Simulation summary

Within ωB97M-V/SMD//B3LYP-D4, the second transition state in the aqueous cleavage of the B-O bond of B(OH)F-OSi(OH)3 (a cluster model of borosilicate glass) by HF with HCl (3 further explicit waters, etchant at 1 mol/L, its parts already together, associative path; at this point: H transfer) is found to have a B–O(leaving group) Wiberg bond index of 0.64, an intrinsic atomic orbital (IAO) charge on the B center of 1.03 e and a leaving O atom charge (IAO) of -0.80 e.

the intermediate in the aqueous cleavage of the B-O bond of B(OH)2-OSi(OH)3 (a cluster model of borosilicate glass) by water (1 further explicit water, in pure water, associative path; at this point: adduct) was studied in ωB97M-V/SMD//B3LYP-D4, where its B–O(leaving group) Wiberg bond index equals 0.80, its intrinsic atomic orbital (IAO) charge on the B center equals 0.91 e and its leaving O atom charge (IAO) equals -0.91 e.

Within ωB97M-V/SMD//B3LYP-D4, the second transition state in the aqueous cleavage of the B-O bond of B(OH)2-OSi(OH)3 (a cluster model of borosilicate glass) by OH⁻ (4 further explicit waters, etchant at 1 mol/L, associative path; at this point: B-O breaks) is found to have a B–O(leaving group) Wiberg bond index of 0.27, an intrinsic atomic orbital (IAO) charge on the B center of 0.90 e and a leaving O atom charge (IAO) of -1.00 e.